Computed values

alpha-quartz O2Si (P3_221, #154), interstitial K adjacent to a Mg-for-Si substitution, in the q = -1 charge state; r²SCAN; Bader charge of Si (one atom 3.1 Å from the defect's centre): 3.21 e; Bader charge of O (one atom 3.2 Å from the defect's centre): -1.58 e; Bader charge of O (one atom 3.3 Å from the defect's centre): -1.62 e; Bader charge of O (one atom 3.4 Å from the defect's centre): -1.63 e; Bader charge of O (one atom 3.5 Å from the defect's centre): -1.62 e; Bader charge of O (mean over 2 atoms 3.8 Å from the defect's centre): -1.62 e
adsorbate-free Si(100) with buckled Si-Si dimers in a p(2×2) arrangement, surface Si atom (bonded to 4 Si; 1.0 Å below the adsorbate-free surface's top heavy atom; one of 2 alike) beside intact adsorbed SOCl2, areal coverage of 0.85 per square nanometer; r2SCAN on r2SCAN+rVV10 geometries (remark: at best metastable, as a reacted form is lower; a bond of the surface opens); Bader charge of Si (ground state): -0.15 e; Bader charge of Si (with the core hole, counting its charge): -1.34 e; range of the initial-state Si 2p3/2 shifts over the like atoms (highest less lowest): 0.12 eV